rev-vdW-DF2 predicts that gaseous HgI2 in the saturated vapor over solid HgI2 (sheet structure in I41/amd, primitive cell of 8 formula units) (remark: this method missed its lab check on differences between like compounds; melting and decomposition are ignored; this functional's sublimation energies depend on the pseudopotentials) has a mole fraction at the temperature giving a vapor pressure of 1 Torr of 1.